First-principles data

Calculations on MgSc3Ru6Ni2 (R3m) (on the lattice of YSc3Ru6Ni2) with PBEsol yield an electronic DOS in a window of about ±0.4 eV centered on the Fermi energy of 0.891 states/eV per atom.

Calculations on orthorhombic Ba$_{2}$SrY$_{3}$Ag$_{3}$Sn$_{3}$ (Imm2) ((100) plane strained biaxially by -1%) with r²SCAN yield an electronic DOS in a window of about ±0.4 eV centered on the Fermi energy of 0.517 states/eV per atom, an energy difference ΔE with respect to the unstrained lattice of 1.317 meV per atom and a mean in-plane stress (negative in compression) of -0.702 GPa.

Calculations on monoclinic intermetallic Mg$_{3}$Y$_{2}$Lu$_{2}$Co$_{2}$ (C2/m) (C2/m site ordering, fraction of unlike pairs = 42%) with HSE06 yield an electronic DOS in a window of about ±0.4 eV centered on the Fermi energy of 0.580 states/eV per atom.

With r²SCAN, we obtain for tetragonal Zn$_{3}$HfSnO$_{7}$ (zinc hafnium tin oxide) (I4mm) an electronic DOS in a window of about ±0.4 eV centered on the Fermi energy of 0.294 states/eV per atom.

Calculations on monoclinic Ag$_{3}$BiSe$_{4}$ (silver bismuth selenide) (Pc) with r²SCAN yield an electronic DOS in a window of about ±0.4 eV centered on the Fermi energy of 0.590 states/eV per atom and an energy difference ΔE with respect to the I$\bar{4}$2m ordered configuration of 29.33 meV per atom.

Calculations on Re2S3Se (R3m) with rVV10 yield an electronic DOS in a window of about ±0.4 eV centered on the Fermi energy of 0.938 states/eV per atom.

Calculations on triclinic intermetallic La$_{2}$PdAuAg$_{4}$ (P1) (P1 site ordering, fraction of unlike pairs = 67%) with r²SCAN yield an electronic DOS in a window of about ±0.4 eV centered on the Fermi energy of 0.376 states/eV per atom and an energy difference ΔE with respect to the C2 ordered configuration of 0.770 meV per atom.

Calculations on trigonal Pt$_{4}$Au$_{2}$Se$_{3}$S$_{3}$ (P3m1) with LAK yield an electronic DOS in a window of about ±0.4 eV centered on the Fermi energy of 0.260 states/eV per atom.

Calculations on Nb6Au7 (R-3m) with HSE06 yield an electronic DOS in a window of about ±0.4 eV centered on the Fermi energy of 0.813 states/eV per atom.

With PBEsol, we obtain for Ta3SnO8 (P2) (on the lattice of V3SnO8) an electronic DOS in a window of about ±0.4 eV centered on the Fermi energy of 0.269 states/eV per atom.

With LDA, we obtain for rhombohedral Ba$_{4}$TiRu$_{3}$O$_{12}$ (barium titanium ruthenium oxide) (R$\bar{3}$m) an electronic DOS in a window of about ±0.4 eV centered on the Fermi energy of 0.519 states/eV per atom, a spin polarization ratio near the Fermi energy of -4.73 % and a largest atomic spin magnetic moment of 0.322 μ_B.

With PBEsol, we obtain for Mo$_{2}$Co$_{3}$Si Laves phase (remark: doubtful: two programs disagree under PBEsol) an electronic DOS in a window of about ±0.4 eV centered on the Fermi energy of 1.155 states/eV per atom.

With PBEsol, we obtain for orthorhombic intermetallic InNi$_{4}$ (Immm) (collinear AFM, moments changing sign from one (110) plane to the next) an electronic DOS in a window of about ±0.4 eV centered on the Fermi energy of 1.563 states/eV per atom, a largest atomic spin magnetic moment of 0.000 μ_B and a total energy relative to the FM-initialised calculation of 7.53 meV per Ni atom.

Calculations on cubic Cr$_{4}$GaTe$_{4}$Se$_{4}$ (F$\bar{4}$3m) with r²SCAN (remark: doubtful: a missing or small moment may come from starting with too little spin, or none) yield an electronic DOS in a window of about ±0.4 eV centered on the Fermi energy of 0.678 states/eV per atom.

Calculations on β-tin Si (I41/amd) with HSE12 yield an electronic DOS in a window of about ±0.4 eV centered on the Fermi energy of 0.276 states/eV per atom and an E − E(P6/mmm) of -25.20 meV per atom.

Calculations on monoclinic In$_{7}$AlAs$_{2}$Sb$_{6}$ (Pm) (same cell size and shape as Ga$_{7}$AlAs$_{2}$Sb$_{6}$) with PBEsol yield an electronic DOS in a window of about ±0.4 eV centered on the Fermi energy of 0.070 states/eV per atom.

With PBEsol, we obtain for rhombohedral Ag$_{4}$Co$_{3}$IrTe$_{8}$ (silver cobalt iridium telluride) (R$\bar{3}$m) (-3% biaxial strain in (0001), no Poisson relaxation) an electronic DOS in a window of about ±0.4 eV centered on the Fermi energy of 0.475 states/eV per atom, an energy difference ΔE with respect to the unstrained lattice of 18.91 meV per atom and a mean in-plane stress (negative in compression) of -4.119 GPa.

With r²SCAN, we obtain for trigonal CsMnOsO$_{6}$ (cesium manganese osmium oxide) (P$\bar{3}$1m) an electronic DOS in a window of about ±0.4 eV centered on the Fermi energy of 0.371 states/eV per atom, a spin polarization ratio near the Fermi energy of 27.71 %, a largest atomic spin magnetic moment of 2.207 μ_B and an energy difference ΔE with respect to the P312 ordered configuration of 168.8 meV per atom.

Calculations on monoclinic intermetallic Ru$_{4}$Rh$_{2}$NiAl$_{7}$ (C2/m) (external pressure of 9 GPa) with r²SCAN yield an electronic DOS in a window of about ±0.4 eV centered on the Fermi energy of 0.269 states/eV per atom.

Calculations on cubic Zr$_{2}$MnS$_{4}$ (zirconium manganese sulfide) (Fd$\bar{3}$m) (NM calculation) with SCAN+rVV10 yield an electronic DOS in a window of about ±0.4 eV centered on the Fermi energy of 0.821 states/eV per atom.

Calculations on K2HfTaO6 (I4/mmm) with SCAN+rVV10 yield an electronic DOS in a window of about ±0.4 eV centered on the Fermi energy of 0.473 states/eV per atom.

Calculations on tetragonal intermetallic PuAl (P4/mmm) with TM yield an electronic DOS in a window of about ±0.4 eV centered on the Fermi energy of 1.826 states/eV per atom, a spin polarization ratio near the Fermi energy of 62.93 % and a largest atomic spin magnetic moment of 5.295 μ_B.

Calculations on trigonal HfNbS$_{4}$ (hafnium niobium sulfide) (P$\bar{3}$m1) (uniaxially strained by +0.8% along [1$\bar{1}$00]) with SCAN yield an electronic DOS in a window of about ±0.4 eV centered on the Fermi energy of 0.354 states/eV per atom.

With GAM, we obtain for monoclinic In$_{5}$GaP$_{6}$ (indium gallium phosphide) (C2/m) an electronic DOS in a window of about ±0.4 eV centered on the Fermi energy of 0.282 states/eV per atom.